Calculated properties

Task: estimate the r²SCAN ΔSCF result for amorphous indium gallium oxide with an atomic In:Ga ratio of 3:1 (melt-quench model no. 8, without defects) (remark: such values missed their lab check; a learned potential made the glass).
Answer: change in mean BE(O 1s) − mean BE(In 3d) vs. crystalline In2O3 -0.04 eV and shift in the mean binding-energy separation (O 1s minus Ga 2p) with respect to crystalline β-Ga2O3 -0.48 eV

Q: What does HSE06 on r²SCAN geometries give for a Ga atom (bonded to 4 O at 1.81 to 1.84 Å) in amorphous indium gallium oxide with an atomic In:Ga ratio of 1:5 (melt-quench model no. 3, without defects) (remark: such values missed their lab check; a learned potential made the glass)?
A: The ⁷¹Ga quadrupolar coupling constant C_Q is 16.1 MHz.

Q: What does HSE06-D3(BJ)//r²SCAN+rVV10 give for the reaction O-H* + Cu(hfac)(vtms) → O-Cu(vtms)* + Hhfac (first ligand exchange; vtms = vinyltrimethylsilane) on hydroxylated HfO2 (monoclinic) (-111), 2.3 terminal + 2.3 bridging OH/nm^2 (1.31 nm² supercell) (remark: not checked against measurements)?
A: The reaction energy from separated reactants to separated products is 0.46 eV, the best-site reaction energy including product desorption, from separated reactants to separated products (best of the sites found) is -0.40 eV, the reaction energy ΔE, separated reactants → adsorbed products (before desorption) is -0.18 eV and the desorption energy E_des (gaseous product) is 0.64 eV.

Task: estimate the HSE06 hybrid DFT result for the Ge–vacancy complex (Ge_La–Vac_O) in hexagonal La2O3 (charge 0, spin 1/2, on the O site with 4 La at a mean 2.39 Å, about Cs symmetry, nucleus: Ge with 2 O at 1.91 Å, part of the defect and with the most spin) (remark: this charge is never the stable one).
Answer: germanium-73 quadrupole coupling constant (QCC) -29.5 MHz, ηQ 0.21, spin density integrated over the atom's Voronoi cell 0.528 electrons, integrated s spin density inside the atomic PAW sphere 0.009 electrons, Np↑ − Np↓ in the atom's PAW sphere 0.215 electrons and d-orbital spin population in the atom's PAW sphere 0.003 electrons

Q: What does r²SCAN+rVV10 give for the band of the antisymmetric deformation of CH3 bonded to C (2 modes per cell) at the reacting site before the step Et* → CH2=CH2* + H* (earlier: Et is adsorbed alone) on clean Ru(0001) surface (1.0 nm² surface cell) (remark: such values missed their lab check in r2SCAN+rVV10)?
A: The intensity-weighted band center in the harmonic approximation is 1463 1/cm and the harmonic freq. (deuterated, H → D) is 1053 1/cm.

Task: estimate the LC-ωPBE-D3(BJ)/SMD//B3LYP-D4 with no outer waters result for the aqueous conversion of [Ti(C2H8O7P2)(OH)2(H2O)2]²⁺ (octahedral, singlet, ligand bound by 2 phosphoryl O, protonated at alcohol O and phosphoryl O ×4) to [Ti(C2H8O7P2)(OH)2(H2O)3]²⁺ (octahedral, singlet, ligand bound by 1 phosphoryl O, protonated at alcohol O and phosphoryl O ×4) (balanced by liquid water; ligand, in any protonation state: 1-hydroxyethane-1,1-diphosphonate) (remark: not checked against measurements).
Answer: ΔG° at 25 °C 15.7 kJ mol⁻¹

Task: estimate the HSE06 on r²SCAN geometries result for zinc-blende SiC (3C, F-43m) with 3.12% Be substitution on the Si sublattice (1.5×10²¹ dopants/cm³) (periodic dopant array, charge state q = 0, cell fixed to the undoped r2SCAN lattice, local symmetry 3m, no SOC) (remark: not checked against measurements; another form is close in energy, and other methods may prefer it; its carriers are neither clearly free nor bound; the valence band edge is ill-defined).
Answer: energy shift on doping of the lowest component of the split valence band maximum in the minority-spin channel -0.469 eV, minority-spin spectral weight of the lowest level of the split valence band edge 12 %, minority-spin VB edge shift (doped − undoped), second-lowest split level -0.167 eV, minority-spin spectral weight of the second-lowest level of the split valence band edge 25 %, doping-induced energy shift of the third-lowest VBM-derived level, minority spin 0.358 eV and spectral weight of the 3rd-lowest sublevel of the split valence band maximum, minority-spin channel 54 %

Q: What does HSE06 hybrid DFT give for a Cu interstitial defect in Si (0 charge state, S = 1/2, nearly tetrahedral (Td) symmetry) (remark: probably depends on the cell's size)?
A: The net unpaired spin on all copper atoms combined is 0.10 electrons and the net unpaired spin on all silicon atoms combined is 0.89 electrons.

Q: What does DD-r²SCAN give for Pd incorporated on the Mg sublattice in MgO (N↑ − N↓ equivalent to 1 μB at q = -1 and 0 μB at q = -2) (remark: such barriers missed their lab check, and real ones can be far lower)?
A: The ΔEb for electron capture, q = -1 (classical, from potential energy curves along the configuration coordinate) is 0.00 eV and the Marcus barrier for electron capture in charge state -1 is 0.00 eV.

Task: estimate the BEEF-vdW on rev-vdW-DF2 geometries result for an ordered monolayer of the aminosilane C16H21NSi (O-H* + R-SiMe2(NMe2) → O-SiMe2R* + HNMe2, R = biphenyl-4-yl) on 4H-SiC(0001) surface with 1 ML OH (one per outermost Si atom) (surface density 2.44 molecules per nm², 1 in each cell) (remark: not checked against measurements; on the hexagonally stacked one of this polytype's two terraces).
Answer: per-molecule reaction energy ΔEr (from the uncoated surface and gaseous reactant, ΔEr < 0 favorable) 0.03 eV

Q: What does LAK on r²SCAN geometries give for an O atom (bonded to 4 In; 3.15 Å from the defect) at an O vacancy holding two H (charge +2; as one H on metal and a hydroxyl; the missing O was bonded to 1 In and 2 Zn; nearest metals Zn at 1.7 Å, In at 2.1 Å, Zn at 2.5 Å, In at 3.4 Å and In at 3.5 Å) in amorphous In-Zn oxide (In:Zn = 2:1) (remark: such values missed their lab check; a learned potential made the glass)?
A: The ¹⁷O C_Q is -2.38 MHz.

Task: estimate the r²SCAN ΔSCF on r²SCAN+rVV10 geometries result for a C atom (bonded to 2 H, C and I) of intact adsorbed EtI on clean W(110) surface (coverage 0.88 × 10¹⁴ cm⁻²) (remark: its lab check passed, but had no case like this; at best metastable, as a reacted form is lower).
Answer: C 1s BE (vs. EF, one-point calibration to experiment) 283.96 eV

Task: estimate the r²SCAN ΔSCF result for a Ga atom (with a share of the trapped electrons; neighbours O at 1.91, 1.93 and 1.94 Å; nearest metal Ga at 2.52 Å; 1.52 Å from the defect) at an O vacancy (charge 0; the missing O was bonded to 2 Ga and 1 Zn; nearest metals Ga at 1.5 Å, Ga at 1.6 Å, Zn at 2.7 Å, Ga at 3.0 Å and Ga at 3.5 Å) in a-In–Ga–Zn–O with cation ratio In:Ga:Zn = 1:4:1 (remark: not checked against measurements; a learned potential made the glass).
Answer: Ga 2p core-level binding energy shift relative to the Ga average in the defect-free film -0.05 eV

Task: estimate the r2SCAN meta-GGA result for an O atom (bonded to 1 Ga and 2 Zn; 2.43 Å from the defect) at an O vacancy (charge +2; the missing O was bonded to 4 Zn; nearest metals Zn at 2.0 Å, Zn at 2.2 Å, Zn at 2.6 Å, Zn at 2.9 Å and Zn at 3.3 Å) in amorphous gallium zinc oxide with an atomic Ga:Zn ratio of 1:5 (remark: such values missed their lab check; a learned potential made the glass).
Answer: ¹⁷O C_Q 4.49 MHz and asymmetry parameter η of the electric field gradient tensor 0.47

Task: estimate the r2SCAN meta-GGA result for a Ti interstitial defect in ordered Hf0.5Zr0.5O2 (P-1) (ordered alloy) (remark: the spin is unsure; a lower state may be missing).
Answer: m_loc(Ti), q = -1, PAW-sphere projection 0.36 μB

Q: What does RPBE//r²SCAN+rVV10 give for S adsorbed on clean Rh(100), coverage 3.5 nm⁻² (1.15 nm² supercell) (remark: r2SCAN+rVV10 missed its lab check on level shifts)?
A: The vacuum level relative to the Fermi level is 5.06 eV and the work function change relative to the unmodified surface is 0.14 eV.

Q: What does HSE06 hybrid DFT give for missing O atom with 2 F atoms added, near the boundary of amorphous La2O3 on amorphous SiO2 (distance from interface 1 into the amorphous La2O3: 1.8 Å) (remark: one site in one model)?
A: The integrated spin density in charge state +2 is 0.00 μB.

Task: estimate the r²SCAN on r²SCAN+rVV10 geometries result for an O atom (in C12H14O3Y; bonded to O and C; one of 2 alike) of the adsorbed product of the step O-Y(MeCp)2* + O3 → O-Y(MeCp)(MeCpO3)* (earlier: Y(MeCp)3 binds at O-H and loses MeCp as MeCpH) on (101) face of alpha-cristobalite SiO2 carrying 4.9 hydroxyls per square nanometre as single silanols (coverage 0.61 × 10¹⁴ cm⁻²) (remark: the product may have lower forms; less sure, as electrons probably drifted into a level that the hole pulls down).
Answer: Bader charge of O with the core hole (hole charge included) -0.28 e and Bader electron gain ΔN of the adsorbate in response to core ionization (overestimates the transferred charge) 0.07

Q: What does detailed balance with unit sticking on optB88-vdW//rev-vdW-DF2 give for PF3 adsorbed on the NiSi (010) facet terminated by nickel and silicon (b axis shortest, c axis longest) (remark: the same calculation in rev-vdW-DF2 missed its lab check on binding energies)?
A: The log10 k_des (s⁻¹) at 200 °C is 6.3, the log10 k_des (s⁻¹) at 300 °C is 8.0 and the log10 k_des (s⁻¹) at 400 °C is 9.1.

Task: estimate the RPBE ΔSCF on r²SCAN+rVV10 geometries result for a surface Ir atom (bonded to 9 Ir, and to C of the adsorbate; 0.2 Å above the adsorbate-free surface's top heavy atom) beside reacted Co(CO)3(NO) (split into C2CoNO3 (on Ir) and CO (on Ir)) on clean Ir(111) surface (coverage 0.98 × 10¹⁴ cm⁻²) (remark: its lab check passed, but had no case like this; other products may be lower).
Answer: Ir 4f7/2 BE (vs. EF, one-point calibration to experiment) 61.10 eV and EB(Ir 4f7/2) − EB(substrate Ir 4f7/2) 0.29 eV

Q: What does r²SCAN+rVV10 with HSE06 band edges give for Rh incorporated on the Sb sublattice in rhombohedral Sb2Te3 (chemical potentials referenced to the elemental phases) (remark: an unsure finite-size correction; not checked against measurements)?
A: The E_form (EF at midgap) is -0.22 eV and the favoured charge state with the Fermi energy at the middle of the band gap is 0.00 e.

Q: What does RPBE on rescaled r²SCAN geometries give for an excess boron atom in a-Ru50Ta50 (avg. over cells, w/o ZPE) (remark: not checked against measurements; a learned potential made the glass)?
A: The per-atom solution energy at the ground-state site, relative to α-rhombohedral boron is -1.23 eV.

Q: What does HSE06 hybrid DFT give for a Si vacancy near the interface of SiO2 on Si(001) (model 3) (2.1 Å into the Si from interface 1, at a site bonded to 4 Si) (remark: one site in one model; one charge is only metastable; the defect moves or rebonds away from this site; includes a wider rearrangement of the stack; its rebonding leaves an atom further out short of a bond; this method missed its lab check; includes rebonding)?
A: The 1D configuration coordinate offset ΔQ, charge states -1/-2 is 10.6 amu^½ Å.

Task: estimate the HSE06 ΔSCF on r²SCAN+rVV10 geometries result for an N atom (in C8H24N4Ta; bonded to 2 C and Ta; N-C 1.44 to 1.46 Å, N-Ta 2.00 Å; one of 3 alike) of reacted Ta(NMe2)5 (split into C8H24N4Ta (on Ge) and C2H6N (on Ge)) on clean Ge(100)-p(2×2) surface with asymmetric dimers (coverage 0.78 × 10¹⁴ cm⁻²) (remark: not checked against measurements; other products may be lower).
Answer: N 1s core-level shift vs. N bonded to 2 C and Ta in gas-phase Ta(NMe2)5, averaged over 5 such atoms 0.09 eV